Simulation summary

## BaYPd2As2 (barium yttrium palladium arsenide) (No. 164), (0001) face, outermost layer a half layer of Ba, subsurface PdAs
r²SCAN results
surface energy per unit area: 0.98 J m-2

## PrRuSn (Pnma), (101) surface, ending in Pr over Sn, Pr and Ru
r²SCAN results
surface energy per unit area: 0.96 J m-2

## Mo2N (molybdenum nitride) (No. 194), (10-11) face, outermost layer N, subsurface Mo
r²SCAN results
surface energy per unit area: 2.94 J m-2

## Ti2FeSi2 (titanium iron silicide) (No. 12), (010) face, outermost layer Ti2FeSi2, subsurface Ti2FeSi2
r²SCAN results
surface energy per unit area: 2.39 J m-2

## Ruddlesden-Popper Ca4Ti3O10, (100) face, outermost layer 3 O, subsurface 2 O
r²SCAN results
surface energy per unit area: 1.07 J m-2

## YScN2 (yttrium scandium nitride) (No. 123), (100) face, outermost layer a half layer of YN, subsurface ScN
r²SCAN results
surface energy per unit area: 1.62 J m-2

## L21 Co2ZrSn, (111) face, outermost layer a half layer of Zr, subsurface Co
r²SCAN results
surface energy per unit area: 2.46 J m-2

## BiCuO2 (bismuth copper oxide) (No. 12), (010) face, outermost layer BiCuO2, subsurface BiCuO2
r²SCAN results
surface energy per unit area: 0.38 J m-2